Calculated properties

Task: estimate the r2SCAN meta-GGA result for a nearest-neighbor Fᵢ–Y_{Ca} pair in CaF₂ [Fm3̄m] (in its lowest form at each charge) (remark: not checked against measurements).
Answer: V_rel (q = 0) 3.9 Å3, minimum dE_f/dε over defect orientations for biaxial tensile strain in the (001) plane, charge state 0 -35 meV/%, largest (most positive or least negative) strain derivative of the formation energy among defect orientations, (001) biaxial tension, q = 0 -30 meV/%, dE_f/dε for uniaxial stress ∥ [110] (ε > 0 in tension, q = 0, min. over orientations) -9 meV/% and highest slope of formation energy vs. tensile strain among defect orientations, uniaxial stress along [110], charge 0 -8 meV/%

Task: estimate the PBEsol on r2SCAN geometries result for a single Mo impurity atom in densified SiO₂ glass (charge +3, Fermi level at mid-gap, mean over cells' lowest sites) (remark: not checked against measurements; the glass is a bond-switching model).
Answer: heat of solution relative to bulk Mo 7.07 eV and incorporation energy relative to an isolated Mo atom -0.05 eV

Q: What does RPBE ΔSCF on r2SCAN+rVV10 geometries give for a Si atom (bonded to 3 H and N, and to N of the surface) of intact adsorbed SiH3(NMe2) on pristine TiN(100) (coverage 0.86 per nm²) (remark: not checked against measurements)?
A: The core-level Si 2p3/2 binding-energy shift (relative to Si bonded to 3 H and N in gaseous SiH3(NMe2), after adding the adsorbate-free surface's work function) is -2.48 eV.

Q: What does HISS give for Ga on Al's site next to interstitial H in alpha-Al2O3 [R-3c] (net spin 0 μB at charge +1 and 1 μB at charge 0, in a metastable form at charge 0) (remark: one charge is never the lowest (negative U); this method missed its lab check)?
A: The trap level Et − Ev (+1/0) is 7.75 eV and the trap depth Ec − Et (+1/0) is 1.70 eV.